Simulation summary

[As(C₂H₄NO₂)(OH)₃]⁻ in aqueous solution, seesaw, singlet, ligand bound by 1 amine N; ligand, in any protonation state: glycinate by B3LYP-D4/C-PCM with no outer waters => length of the bond between As and the amine N of the ligand 2.640 Å, minimum arsenic–oxygen bond length to an OH ligand 1.802 Å, As–OH bond length (max) 1.869 Å